Computed values

r²SCAN+rVV10 run on WS3 (space group P-1) finished: mean density of states in a window of roughly ±0.4 eV centred on E_F = 0.222 states/eV per atom
DFT-r2SCAN run on ordered In0.5Ga0.5S0.5Se0.5 (space group No. 31), biaxial ε_∥ = -2%, (001) plane finished: conduction-band effective mass = 0.33 m0
HSE06+D3 run on C4 O2 Se4 (space group No. 14), under biaxial strain of +1.5% in the (010) plane, other dimensions fixed finished: calculated minimum direct band gap = 3.566 eV, m_h* (harmonic average over directions) = 4.125 m0, E_strained − E_unstrained = 0.525 meV atom⁻¹, direction-averaged in-plane stress σ_ip (positive for tension) = 0.380 GPa
WC run on PtZn7 (space group Fm-3m), +1.5% biaxial strain in the (110) plane, other dimensions held finished: mean density of states in a window of roughly ±0.2 eV centred on E_F = 0.226 states/eV per atom, direction-averaged in-plane stress σ_ip (positive for tension) = 3.933 GPa
PET-OMat-S (machine-learned potential) run on Ir4ZnGa3 (space group R-3m) finished: isotropic shear modulus μ (Hill approximation) = 88.31 GPa, E_Hill = 232.8 GPa, elastic stiffness c11 = 328.9 GPa, elastic stiffness c12 = 154.9 GPa, elastic stiffness c13 = 155.5 GPa, elastic stiffness c33 = 327.6 GPa
DFT (LDA) run on Ag2 Au1 Pd1 Sn6 (space group No. 3), uniaxially strained by +0.8% along [100] finished: mean density of states in a window of roughly ±0.2 eV centred on E_F = 0.402 states/eV per atom
DFT (LDA) run on Mo2 Se2 Sn1 Te4 (space group No. 156) (remark: doubtful: it includes the strain energy of another functional's geometry) finished: formation energy from the elements = -0.15 eV/atom
rev-vdW-DF2 run on Ag2 Ba1 Sb1 Zn1 (space group No. 44) finished: calculated energy gap = 0.00 eV
DFT-HSE06 run on MgCd3Se2Te2 (space group Cmm2) finished: photon energy at which the absorption coefficient reaches 10 μm⁻¹ = 3.140 eV, optical reflectivity at a wavelength of 589 nm = 22.89 %, n at 589 nm = 2.813, n at 193 nm = 1.794, extinction coefficient k at 193 nm = 1.665
DFT (LDA) run on NiAs-type BaO (space group P63/mmc) finished: cell volume per atom = 19.3 Å³/atom
TM run on Ir1 Mo1 Ni1 (space group No. 11) finished: cell volume per atom = 13.3 Å³/atom
DFT-PBEsol run on Ag6 Rh1 (space group No. 139) finished: formation energy from the elements = 0.10 eV/atom
RPA@r²SCAN run on C5 Mo1 Si3 Ta1 (space group No. 156) finished: formation energy from the elements = 0.02 eV/atom
DFT-r2SCAN run on Cu1 In3 Rh2 Y3 (space group No. 189) finished: D_calc = 7.756 g/cm3, mean nearest-neighbor separation = 2.828 Å, lattice constant a = 7.597 Å, lattice parameter c = 3.772 Å, average nearest-neighbor distance at the 9-coordinate Cu site = 2.844 Å
SevenNet-l3i5 (machine-learned potential) run on Ag1 Ba2 K1 Sb2 (space group No. 187) finished: cell volume per atom = 37.1 Å³/atom
DFT-r2SCAN run on Ni2In3 (space group P-3m1) finished: mean density of states in a window of roughly ±0.2 eV centred on E_F = 0.308 states/eV per atom
rigid-ion Morse (force field) run on Mg6 O8 Ti1 (space group No. 225) finished: longitudinal wave speed c_L in a polycrystal = 8.523 km s⁻¹, polycrystalline transverse sound velocity = 4.887 km s⁻¹, θ_D^el = 741.9 K
DFT (LDA) run on Mg5 Zn1 (space group No. 38), biaxial ε_∥ = +1%, (100) plane finished: mean density of states in a window of roughly ±0.2 eV centred on E_F = 0.357 states/eV per atom
DFT (LDA) run on Cu3 Ni1 Ti8 (space group No. 123) finished: mean density of states in a window of roughly ±0.4 eV centred on E_F = 0.820 states/eV per atom
DFT (LDA) run on Ni2 Si2 Ti1 W1 (space group No. 11), 10 GPa finished: mean density of states in a window of roughly ±0.4 eV centred on E_F = 0.608 states/eV per atom
DFT-r2SCAN run on Cu3 Sn1 (space group No. 194), biaxial ε_∥ = +1.2%, (11-20) plane finished: lattice constant a = 5.571 Å, lattice parameter c = 4.293 Å, D_calc = 9.033 g/cm3, mean nearest-neighbor separation = 2.610 Å, distance from copper to the closest atom in its first coordination shell = 2.566 Å, d_max from Cu to its first coordination shell = 2.993 Å; vs experiment: unstrained Cu3 Sn1 (orthorhombic Cu3Ti type, Pmmn): density = 8.9 g/cm³
r²SCAN+rVV10 run on S1 Se3 Sn1 W1 (space group No. 6) finished: cell volume per atom = 23.8 Å³/atom
DFT-r2SCAN run on Al5 Co4 Pt1 (space group No. 123) finished: lattice constant a = 2.805 Å, lattice parameter c = 15.10 Å, D_calc = 7.908 g/cm3, mean nearest-neighbor separation = 2.471 Å, distance from platinum to the closest atom in its first coordination shell = 2.681 Å, d_max from Pt to its first coordination shell = 2.805 Å
DFT-PBEsol run on zircon-type HfSiO4 finished: m_h* (harmonic average over directions) = 2.235 m0
DFT-PBEsol run on F4 La2 S2 Sr1 (space group No. 139) finished: calculated energy gap = 1.67 eV
DFT-r2SCAN run on Cd1 Na2 S3 Se1 Si1 (space group No. 35) finished: cell volume per atom = 21.6 Å³/atom
PET-OMAD-S (machine-learned potential) run on Cu3 Na1 S2 (space group No. 166) finished: formation energy from the elements = -0.30 eV/atom
PET-MAD-S 1.6 (machine-learned potential) run on Br1 Cl3 Fr3 Rb1 (space group No. 38) finished: bulk modulus = 11 GPa
DFT-r2SCAN run on HfCoNi4 (space group F-43m), on the lattice of HfPtNi4 finished: mean density of states in a window of roughly ±0.2 eV centred on E_F = 0.634 states/eV per atom, spin polarization near the Fermi level = -43.96 %, maximum atom-resolved spin moment = 1.833 μB
HISS run on R-phase NiTi (space group No. 147), sheared by +1.12% between the [0001] and [1-100] axes finished: mean density of states in a window of roughly ±0.4 eV centred on E_F = 0.613 states/eV per atom
rVV10 run on Ag1 Mg3 Y4 (space group No. 123), under biaxial strain of -1.5% in the (110) plane, other dimensions fixed finished: mean density of states in a window of roughly ±0.2 eV centred on E_F = 1.109 states/eV per atom
r²SCAN+rVV10 run on Cr6 In1 Si1 (space group No. 200), biaxial ε_∥ = -1%, (001) plane finished: mean density of states in a window of roughly ±0.2 eV centred on E_F = 0.591 states/eV per atom